DFT results

[r2SCAN+rVV10] methylated a-SiO2 slab modeling SiOCH, bearing 2.8 Si-CH3 groups and 1.4 OH groups per nm², reaction O-H* + Ru(EtCp)2 → O-Ru(EtCp)* + EtCpH (Ru(EtCp)2 = bis(ethylcyclopentadienyl)ruthenium) at a full inhibitor layer of pivalic acid (bound by tBuCOOH + OH* → C5H9O2* + H2O; 0.7 per nm²), 1.45 nm² cell (remark: one patch of a glass that a learned potential made; the slab may have a lower form): reacting H-C distance at the transition state = 1.36 Å, reacting Ru-O distance at the transition state = 2.14 Å, reacting O-H distance at the transition state = 1.26 Å, reacting Ru-C distance at the transition state (shortest of 5) = 2.16 Å, reacting Ru-C distance at the transition state (longest of 5) = 3.01 Å
[r2SCAN+rVV10] amorphous Al2O3 film surface with an areal OH density of 7.2/nm², reaction [C6H5N]H* + AlMe3 → [C6H5N]AlMe2* + CH4 (AlMe3 = trimethylaluminium) at a full inhibitor layer of aniline (bound by aniline + OH* → C6H6N* + H2O; 4.5 per nm²), less one molecule per cell,, 1.11 nm² cell (remark: one patch of a glass that a learned potential made; the slab has a lower form): reacting H-C distance at the transition state = 1.46 Å, reacting Al-N distance at the transition state = 1.99 Å, reacting N-H distance at the transition state = 1.29 Å, reacting Al-C distance at the transition state = 2.13 Å
[r2SCAN+rVV10] amorphous Si3N4 surface with 4.3 NH2 nm⁻² and 4.3 NH nm⁻², reaction N-H* + Ru(EtCp)2 → N-Ru(EtCp)* + EtCpH (Ru(EtCp)2 = bis(ethylcyclopentadienyl)ruthenium) at a full inhibitor layer of butylamine (bound by BuNH2 → C4H11N*; 1.7 per nm²), 1.16 nm² cell (remark: an unconfirmed saddle; one patch of a glass that a learned potential made; the slab has a lower form): reacting H-C distance at the transition state = 1.31 Å, reacting Ru-N distance at the transition state = 2.07 Å, reacting N-H distance at the transition state = 1.42 Å, reacting Ru-C distance at the transition state (shortest of 5) = 2.17 Å, reacting Ru-C distance at the transition state (longest of 5) = 3.17 Å
[r2SCAN+rVV10] amorphous Ta2O5 with 4.7 OH per nm², reaction O-H* + Ru(EtCp)2 → O-Ru(EtCp)* + EtCpH (Ru(EtCp)2 = bis(ethylcyclopentadienyl)ruthenium) at a full inhibitor layer of acetylacetone (enol) (bound by Hacac + OH* → C5H7O2* + H2O; 3.1 per nm²), less one molecule per cell,, 1.27 nm² cell (remark: one patch of a glass that a learned potential made; the slab has a lower form): reacting H-C distance at the transition state = 1.37 Å, reacting Ru-O distance at the transition state = 2.30 Å, reacting O-H distance at the transition state = 1.22 Å, reacting Ru-C distance at the transition state (shortest of 5) = 2.21 Å, reacting Ru-C distance at the transition state (longest of 5) = 2.97 Å
[r2SCAN+rVV10] amorphous HfO2 with 6.7 OH per nm², reaction O-H* + Ru(EtCp)2 → O-Ru(EtCp)* + EtCpH (Ru(EtCp)2 = bis(ethylcyclopentadienyl)ruthenium) at a full inhibitor layer of butanethiol (bound by BuSH + OH* → C4H9S* + H2O; 3.3 per nm²), less one molecule per cell,, 1.19 nm² cell (remark: one patch of a glass that a learned potential made): reacting H-C distance at the transition state = 1.35 Å, reacting Ru-O distance at the transition state = 2.14 Å, reacting O-H distance at the transition state = 1.26 Å, reacting Ru-C distance at the transition state (shortest of 5) = 2.25 Å, reacting Ru-C distance at the transition state (longest of 5) = 2.99 Å
[r2SCAN+rVV10] amorphous TiO2 film surface with an areal OH density of 4.1/nm², reaction O-H* + Ru(tmm)(CO)3 → O-Ru(CO)3(tmm·H)* (Ru(tmm)(CO)3 = tricarbonyl(trimethylenemethane)ruthenium) at a full inhibitor layer of butanethiol (bound by BuSH + OH* → C4H9S* + H2O; 2.7 per nm²), 1.46 nm² cell (remark: a surface atom is drawn up, over an unknown barrier; an unconfirmed saddle; one patch of a glass that a learned potential made): reacting H-C distance at the transition state = 1.91 Å, reacting Ru-O distance at the transition state = 2.65 Å, reacting O-H distance at the transition state = 0.99 Å, reacting Ru-C distance at the transition state = 3.11 Å
[r2SCAN+rVV10] bare Ru(0001), reaction [C5H6O2]H* + Ru(EtCp)(dmpd) → [C5H6O2]Ru(EtCp)* + Hdmpd (Ru(EtCp)(dmpd) = (2,4-dimethylpentadienyl)(ethylcyclopentadienyl)ruthenium) at a full inhibitor layer of acetylacetone (enol) (bound by Hacac → C5H7O2* + ½ H2; 2.5 per nm²), 1.57 nm² cell: reacting H-C distance at the transition state = 1.49 Å, reacting Ru-O distance at the transition state = 2.23 Å, reacting O-H distance at the transition state = 1.15 Å, reacting Ru-C distance at the transition state (shortest of 5) = 2.14 Å, reacting Ru-C distance at the transition state (longest of 5) = 3.51 Å
[r2SCAN+rVV10] Cu native-oxide surrogate, Cu2O(100) with 5.6 bridging OH per square nanometer, reaction O-H* + Ru(tmm)(CO)3 → O-Ru(CO)3(tmm·H)* (Ru(tmm)(CO)3 = tricarbonyl(trimethylenemethane)ruthenium) at a full inhibitor layer of acetic acid (bound by AcOH + OH* → C2H3O2* + H2O; 5.6 per nm²), less one molecule per cell,, 1.43 nm² cell (remark: other bonds change too): reacting H-C distance at the transition state = 1.47 Å, reacting Ru-O distance at the transition state = 2.78 Å, reacting O-H distance at the transition state = 1.27 Å, reacting Ru-C distance at the transition state = 2.33 Å